Simulation summary

rhombohedral Ca4MgNb3N8 (calcium magnesium niobium nitride) [R-3m] was studied in DFT (r2SCAN), where its ⟨V_Bader⟩(Ca) equals 11.2 Å3, its ⟨V_Bader⟩(Mg) equals 4.8 Å3, its ⟨V_Bader⟩(Nb) equals 10.4 Å3 and its ⟨V_Bader⟩(N) equals 14.2 Å3.
Within DFT (r2SCAN), rhombohedral La2Th5O13 (lanthanum thorium oxide) [R3m] is found to have an average Bader charge of La of 2.08 e, an average Bader charge of Th of 2.77 e and an average Bader charge of O of -1.39 e.
Within DFT (r2SCAN), rhombohedral Ta-Nb-Ir compound Ta3Nb3Ir2 [R32] is found to have a N_5d(EF) of Ta in states/(eV·Ta atom) of 0.34, a N_4d(EF) of Nb in states/(eV·Nb atom) of 0.44 and a N_5d(EF) of Ir in states/(eV·Ir atom) of 0.25.
tetragonal Ir-Zn compound IrZn4 [I4/m] was studied in DFT (r2SCAN), where its ρλ along the worst axis equals 13.6 ×10⁻¹⁶ Ω m².